Computed values

| formula | space group | functional | result |
|---|---|---|---|
| α-Mn3O4 | - | r2SCAN+U | r2SCAN+U BTE phonon MFP at 50% thermal conductivity accumulation at 300 K 59.2 nm; Γ_4ph/Γ_total of heat-carrying phonons at 300 K (r2SCAN+U, BTE) 5.0 %; enhancement of lattice thermal conductivity by isotopic purification at 300 K (r2SCAN+U) 0.1 % |
| MnWO4 | P2/c | r2SCAN+U | r2SCAN+U BTE phonon MFP at 50% thermal conductivity accumulation at 300 K 20.7 nm; Γ_4ph/Γ_total of heat-carrying phonons at 300 K (r2SCAN+U, BTE) 5.0 %; enhancement of lattice thermal conductivity by isotopic purification at 300 K (r2SCAN+U) 0.26 % |
| PtCrSbO6 | P42nm | r2SCAN+U | r2SCAN+U BTE phonon MFP at 50% thermal conductivity accumulation at 300 K 129.3 nm; Γ_4ph/Γ_total of heat-carrying phonons at 300 K (r2SCAN+U, BTE) 7.0 %; enhancement of lattice thermal conductivity by isotopic purification at 300 K (r2SCAN+U) 1.2 % |
| Gd2MoO6 | C2/c | r2SCAN+U | r2SCAN+U BTE phonon MFP at 50% thermal conductivity accumulation at 300 K 25.8 nm; Γ_4ph/Γ_total of heat-carrying phonons at 300 K (r2SCAN+U, BTE) 4.6 %; normalised phonon thermal conductivity κph/κph,bulk at grain size d = 50 nm and T = 300 K (r2SCAN+U) 70.3 % |